First-principles data

Calculations on ScWP2 in #2 with r2SCAN+rVV10 yield a mean atomic volume of 16.4 A^3/atom.

With G₀W₀@r2SCAN (with r2SCAN's spin-orbit coupling added), we obtain for Sb2Se2S in #62 a computed Eg^dir (G0W0+SOC) of 1.56 eV and a computed G₀W₀+SOC gap difference Eg(direct) − Eg(fundamental) of 0.05 eV.

With r²SCAN, we obtain for HfZr3W2Re6 in #156 a modulus of elasticity in shear of 70 GPa and a Young's modulus of elasticity of 192 GPa.

Calculations on Nd2CuTiO6 in P21/c with HSE06 (remark: 4f levels left out) yield a computed minimum direct band gap of 3.34 eV.

Calculations on Rb2SrTc2O5F2 in #139 with r²SCAN yield a modulus of elasticity in shear of 40 GPa and a Young's modulus of elasticity of 104 GPa.

With r2SCAN+rVV10, we obtain for ErY3Cu4Ge4 in #156 a ρ of 7.29 g cm⁻³, a formation energy with respect to competing phases of 1 meV atom⁻¹ and a total density of states (TDOS) at EF of 0.18 per eV per atom.

With r²SCAN, we obtain for Co5SiB2 in #140 (remark: the magnetic order is undecided) a total magnetic moment per atom of 0.68 Bohr magnetons per atom.

Calculations on Co3Ge in #63 with the RPA on the volume (on r2SCAN's orbitals) yield a V0 (RPA) of 11.28 A^3/atom.